DFT results

- Mn₃O₆W (space group R3̄, #148), under uniaxial strain of -1% in the [112̄0] direction: rSCAN (remark: not the ground state) net magnetic moment μ 1.50 μB per atom